Calculations on an isolated pair of neutral Ar and Cd atoms (lowest electronic state found, relative to the separate atoms) with scalar-relativistic CCSD(T) (remark: not checked against measurements) yield an interaction potential at an internuclear distance of 2.4 Å of 1.165 eV, an interaction potential at an internuclear distance of 2.6 Å of 0.653 eV, an interaction potential at an internuclear distance of 2.8 Å of 0.361 eV, an interaction potential at an internuclear distance of 3 Å of 0.192 eV, an interaction potential at an internuclear distance of 3.25 Å of 0.078 eV and an interaction potential at an internuclear distance of 3.5 Å of 0.023 eV.

With scalar-relativistic r²SCAN, we obtain for an isolated neutral Fe–La atom pair (lowest-lying state found, measured from the free-atom dissociation limit) (remark: not checked against measurements; r2SCAN's free La atom has a configuration that isn't the lowest in CCSD(T)) an interaction potential at an internuclear distance of 1 Å of 131.7 eV, an interaction potential at an internuclear distance of 1.1 Å of 76.91 eV, an interaction potential at an internuclear distance of 1.2 Å of 44.51 eV, an interaction potential at an internuclear distance of 1.3 Å of 24.92 eV, an interaction potential at an internuclear distance of 1.4 Å of 12.88 eV and an interaction potential at an internuclear distance of 1.5 Å of 5.541 eV.

Calculations on an isolated neutral Ne–Cd atom pair (lowest-lying state found, measured from the free-atom dissociation limit) with scalar-relativistic MP2 (remark: not checked against measurements) yield an interaction potential at an internuclear distance of 3 Å of 0.055 eV.

With scalar-relativistic PBE0, we obtain for an isolated pair of neutral H and Ag atoms (lowest electronic state found, relative to the separate atoms) (remark: not checked against measurements) an interaction potential at an internuclear distance of 1.2 Å of -0.211 eV and an interaction potential at an internuclear distance of 1.3 Å of -1.274 eV.

Calculations on an isolated neutral Mo–Ir atom pair (lowest-lying state found, measured from the free-atom dissociation limit) with scalar-relativistic r²SCAN (remark: not checked against measurements) yield an interaction potential at an internuclear distance of 0.8 Å of 663.9 eV, an interaction potential at an internuclear distance of 0.9 Å of 392.3 eV and an interaction potential at an internuclear distance of 1 Å of 234.4 eV.

Calculations on an isolated neutral N–Hf atom pair (lowest-lying state found, measured from the free-atom dissociation limit) with scalar-relativistic ωB97M-V (remark: not checked against measurements; lacks spin-orbit coupling, which matters here) yield an interaction potential at an internuclear distance of 0.8 Å of 131.4 eV, an interaction potential at an internuclear distance of 0.9 Å of 73.89 eV, an interaction potential at an internuclear distance of 1 Å of 40.58 eV, an interaction potential at an internuclear distance of 1.1 Å of 21.22 eV, an interaction potential at an internuclear distance of 1.2 Å of 9.674 eV and an interaction potential at an internuclear distance of 1.3 Å of 2.669 eV.

Calculations on an isolated neutral Ga–Cd atom pair (lowest-lying state found, measured from the free-atom dissociation limit) with scalar-relativistic r²SCAN (remark: not checked against measurements) yield an interaction potential at an internuclear distance of 1.3 Å of 43.05 eV, an interaction potential at an internuclear distance of 1.4 Å of 27.93 eV, an interaction potential at an internuclear distance of 1.5 Å of 18.25 eV, an interaction potential at an internuclear distance of 1.6 Å of 11.87 eV, an interaction potential at an internuclear distance of 1.8 Å of 4.913 eV and an interaction potential at an internuclear distance of 2 Å of 1.808 eV.

With scalar-relativistic PBE0, we obtain for an isolated neutral Mn–Xe atom pair (lowest-lying state found, measured from the free-atom dissociation limit) (remark: not checked against measurements) an interaction potential at an internuclear distance of 2.2 Å of 2.506 eV, an interaction potential at an internuclear distance of 2.4 Å of 1.516 eV, an interaction potential at an internuclear distance of 2.6 Å of 0.956 eV, an interaction potential at an internuclear distance of 2.8 Å of 0.604 eV, an interaction potential at an internuclear distance of 3 Å of 0.375 eV and an interaction potential at an internuclear distance of 3.25 Å of 0.198 eV.

Calculations on an isolated neutral Si–Lu atom pair (lowest-lying state found, measured from the free-atom dissociation limit) with scalar-relativistic PBE0 (remark: not checked against measurements) yield an interaction potential at an internuclear distance of 0.6 Å of 771.6 eV, an interaction potential at an internuclear distance of 0.7 Å of 451.4 eV, an interaction potential at an internuclear distance of 0.8 Å of 281.6 eV, an interaction potential at an internuclear distance of 0.9 Å of 181.5 eV, an interaction potential at an internuclear distance of 1 Å of 117.1 eV and an interaction potential at an internuclear distance of 1.1 Å of 75.24 eV.

Calculations on an isolated neutral Cu–Se atom pair (lowest-lying state found, measured from the free-atom dissociation limit) with scalar-relativistic Hartree-Fock (remark: not checked against measurements) yield an interaction potential at an internuclear distance of 0.25 Å of 10064.2 eV, an interaction potential at an internuclear distance of 0.3 Å of 6648.7 eV, an interaction potential at an internuclear distance of 0.35 Å of 4391.0 eV, an interaction potential at an internuclear distance of 0.4 Å of 2997.5 eV, an interaction potential at an internuclear distance of 0.45 Å of 2132.6 eV and an interaction potential at an internuclear distance of 0.5 Å of 1567.0 eV.

Calculations on an isolated pair of neutral Na and La atoms (lowest electronic state found, relative to the separate atoms) with scalar-relativistic CCSD(T) (remark: not checked against measurements) yield an interaction potential at an internuclear distance of 0.5 Å of 1149.7 eV, an interaction potential at an internuclear distance of 0.6 Å of 678.3 eV, an interaction potential at an internuclear distance of 0.7 Å of 412.5 eV, an interaction potential at an internuclear distance of 0.8 Å of 252.4 eV, an interaction potential at an internuclear distance of 0.9 Å of 159.7 eV and an interaction potential at an internuclear distance of 1 Å of 105.9 eV.

Calculations on an isolated pair of neutral He and Sr atoms (lowest electronic state found, relative to the separate atoms) with scalar-relativistic r²SCAN (remark: not checked against measurements) yield an interaction potential at an internuclear distance of 0.7 Å of 78.60 eV, an interaction potential at an internuclear distance of 0.8 Å of 51.98 eV, an interaction potential at an internuclear distance of 0.9 Å of 35.74 eV, an interaction potential at an internuclear distance of 1 Å of 25.12 eV, an interaction potential at an internuclear distance of 1.1 Å of 17.78 eV and an interaction potential at an internuclear distance of 1.2 Å of 12.58 eV.

Calculations on an isolated neutral Tc–Pb atom pair (lowest-lying state found, measured from the free-atom dissociation limit) with scalar-relativistic ωB97M-V (remark: not checked against measurements) yield an interaction potential at an internuclear distance of 0.9 Å of 465.9 eV and an interaction potential at an internuclear distance of 1 Å of 294.8 eV.

Calculations on an isolated neutral Ca–Ga atom pair (lowest-lying state found, measured from the free-atom dissociation limit) with scalar-relativistic Hartree-Fock (remark: not checked against measurements) yield an interaction potential at an internuclear distance of 1.1 Å of 70.07 eV, an interaction potential at an internuclear distance of 1.2 Å of 48.06 eV, an interaction potential at an internuclear distance of 1.3 Å of 33.38 eV, an interaction potential at an internuclear distance of 1.4 Å of 23.59 eV, an interaction potential at an internuclear distance of 1.5 Å of 16.97 eV and an interaction potential at an internuclear distance of 1.6 Å of 12.38 eV.

Calculations on an isolated neutral Na–Si atom pair (lowest-lying state found, measured from the free-atom dissociation limit) with scalar-relativistic r²SCAN (remark: not checked against measurements) yield an interaction potential at an internuclear distance of 0.35 Å of 1023.9 eV, an interaction potential at an internuclear distance of 0.4 Å of 740.0 eV, an interaction potential at an internuclear distance of 0.45 Å of 557.5 eV, an interaction potential at an internuclear distance of 0.5 Å of 436.6 eV, an interaction potential at an internuclear distance of 0.6 Å of 273.5 eV and an interaction potential at an internuclear distance of 0.7 Å of 159.0 eV.

Calculations on an isolated neutral P–Ca atom pair (lowest-lying state found, measured from the free-atom dissociation limit) with scalar-relativistic CCSD(T) (remark: not checked against measurements) yield an interaction potential at an internuclear distance of 0.15 Å of 10548.7 eV, an interaction potential at an internuclear distance of 0.2 Å of 6049.2 eV, an interaction potential at an internuclear distance of 0.25 Å of 3834.8 eV, an interaction potential at an internuclear distance of 0.3 Å of 2645.2 eV, an interaction potential at an internuclear distance of 0.35 Å of 1846.1 eV and an interaction potential at an internuclear distance of 0.4 Å of 1303.3 eV.